rev-vdW-DF2 predicts that solid Mo(C5H4tBu)2(Se2) (molecular solid, P21/c, 4 f.u. per primitive cell) has a mean bond length ⟨d(Mo–Se)⟩ of 2.623 angstrom, a mean bond length ⟨d(Mo–C)⟩ of 2.325 angstrom, a shortest intermolecular Se···H distance of 2.70 angstrom, a shortest intermolecular C···H distance of 2.76 angstrom and a shortest intermolecular hydrogen–hydrogen contact distance of 2.27 angstrom.